Q: What does DFT (r2SCAN) give for the (010) face of Ir3B2 (Fdd2) (film 12.0 angstroms in thickness)?
A: The surface energy σ is 2.76 J/m².

Q: What does PET-OMAD-S (machine-learned potential) give for the (110) face of Ta3TiVC5 (I4mm) (film 6.6 angstroms in thickness)?
A: The surface energy σ is 1.67 J/m².

Q: What does DFT (PBEsol) give for the (110) surface of YScPd2 (P4/mmm) (9.5 Å film)?
A: The surface energy σ is 1.17 J/m².

Q: What does DFT (PBEsol) give for the (100) face of LaRhNiSnAs (P4/nmm) (film 8.6 angstroms in thickness)?
A: The surface energy σ is 1.08 J/m².

Q: What does hybrid DFT (HSE06) give for the (100) face of Ni2AuIn (I-4m2) (film 5.7 angstroms in thickness) (remark: doubtful: it includes the strain energy of another functional's geometry)?
A: The surface energy σ is 1.46 J/m².

Task: estimate the rev-vdW-DF2 result for the (001) face of Nb2Pt3 (Immm) (film 14.2 angstroms in thickness) (remark: doubtful: it includes the strain energy of another functional's geometry).
Answer: surface energy σ 2.79 J/m²

Q: What does hybrid DFT (HSE06) give for the (110) surface of MoIr (P4/mmm) (7.7 Å film) (remark: doubtful: it includes the strain energy of another functional's geometry)?
A: The surface energy σ is 3.55 J/m².

Task: estimate the vdW-DF result for the (110) face of ordered Sr0.8Ca0.2O (I4/m) (film 11.3 angstroms in thickness) (remark: doubtful: it includes the strain energy of another functional's geometry).
Answer: surface energy σ 1.10 J/m²

Q: What does r2SCAN+rVV10 give for the (110) surface of Ti2WAl (P4/mmm) (6.8 Å film)?
A: The surface energy σ is 2.66 J/m².

Task: estimate the DFT (PBEsol) result for the (110) surface of Pb3SnS2Se2 (P4/mmm) (6.0 Å film).
Answer: surface energy σ 0.17 J/m²

Task: estimate the DFT (r2SCAN) result for the (10-10) face of BaAu5 (P6/mmm) (film 8.0 angstroms in thickness).
Answer: surface energy σ 1.03 J/m²

Q: What does LAK give for the (100) face of Hg3STe2 (I-4m2) (film 8.9 angstroms in thickness) (remark: doubtful: it includes the strain energy of another functional's geometry)?
A: The surface energy σ is 0.13 J/m².

Task: estimate the MACE-MPA-0 (machine-learned potential) result for the (110) surface of HfZr2Cu (P4/mmm) (11.1 Å film).
Answer: surface energy σ 1.58 J/m²

Task: estimate the DFT (LDA) result for the (110) face of Mg2AuAg (Fm-3m) (film 18.5 angstroms in thickness) (remark: doubtful: it includes the strain energy of another functional's geometry).
Answer: surface energy σ 1.08 J/m²

Task: estimate the DFT (r2SCAN) result for the (100) face of InAlAsSb (Pmn2_1) (film 6.5 angstroms in thickness).
Answer: surface energy σ 0.57 J/m²

Task: estimate the hybrid DFT (HSE06) result for the (11-20) face of RbPbTlBr6 (P312) (film 3.8 angstroms in thickness).
Answer: surface energy σ 0.08 J/m²